Simulation summary

* CaSO4 (010) on a RuIn3 (001) substrate: r2SCAN+rVV10 work of separation 0.37 J/m², d_min (film–substrate) 2.55 Å, interface dipole potential step ΔV -0.20 eV
* Mo2N/InAlP2 (001) interface: DFT (r2SCAN) areal energy density of the interface 0.85 J/m²
* cubic CdS (100) on a ZnAl2Te4 (100) substrate: r2SCAN+rVV10 work of separation 1.57 J/m², d_min (film–substrate) 2.22 Å, interface dipole potential step ΔV 0.60 eV
* 2D heterostructure CdPSe3/GeSe: r2SCAN+rVV10 adhesion energy 16.81 meV/Å², interfacial distance 3.377 Å, potential step due to the interface dipole -0.05 eV